Computed values

Cu2HgSiTeS3(11-1) [Cm] | r²SCAN+rVV10 (remark: may be polar) | E_surf 0.57 J/m²